Simulation summary

[r²SCAN+rVV10] a-Al3O3N, one Kr atom, transition-state structure in one cell's limiting constriction, whose centre lies 1.16 Å from the nearest atom of the undistorted network, shortest contact 2.45 Å from guest Kr to host Al (remark: a learned potential made the glass; bonds of the glass change; the gas only turns or shifts at the saddle; a lower path may be missing): Bader charge of Kr = -0.07 e, largest displacement of an atom of the glass = 1.59 Å, strain energy of the glass = 4.45 eV, strain energy that stays once the gas is removed = 1.05 eV